A neutral vacant Zr site in Zr$_7$WB$_{16}$ (No. 191) was studied in DFT (r2SCAN), where its E$_f$(V$_X$) for the least electronegative element X equals 3.85 eV and its M$_{tot}$(with vacancy) − M$_{tot}$(pristine) equals 0.00 μ_B.